1. rock-salt potassium chloride in Fm-3m, No. 225: the Bethe-Salpeter equation for an X-ray absorption spectrum (on r²SCAN's bands) Cl K-edge XANES first-peak cross section (BSE) 0.33 Mb